Formula	Symmetry	System	Functional	Remark	Result
β-WB	No. 63	dilute lanthanum replacing tungsten	DFT (r2SCAN)	-	solution enthalpy at the solid solubility limit 5.52 eV; relaxation volume ΔV_rel 13.1 Å³ per solute atom
AlLaBaO4(001) slab	No. 19	terminated by La over O, from the bulk band edges	DFT (r2SCAN)	-	electron affinity -0.6 eV
In4AsP3	Amm2	(100) surface, ending in In2AsP over In2P2, from the bulk band edges	hybrid DFT (HSE06)	-	electron affinity 4.3 eV
TmN	Fm-3m	(110) surface, ending in TmN over TmN, from the bulk band edges	DFT (r2SCAN)	4f levels left out	electron affinity 2.8 eV
IrCoHfSc(100) slab	No. 216	terminated by a half-occupied layer of CoIr over ScHf	DFT (r2SCAN)	-	work function φ 4.1 eV
Y0.625Ca0.375TiO3	No. 62	configurationally random alloy	r²SCAN+U	-	enthalpy of formation -3.5 eV per atom
Sc2ZnS4 thiospinel	-	scandium self-interstitial, Δμ at the growth limit of lowest defect ΔHf	r²SCAN with HSE06 band edges	further charges may be stable	E_form at the VBM (q = +3) -3.02 eV; E_form at the VBM (q = +2) -1.89 eV; E_form at the VBM (q = +1) -0.57 eV; E_form at the VBM (q = 0) 0.98 eV
spinel Fe2ZnO4(110) slab	No. 227	terminated by a half-occupied layer of O over a half-occupied layer of Fe, a half-occupied layer of O and ZnFeO2, from the bulk band edges	r²SCAN+U	-	IP 6.5 eV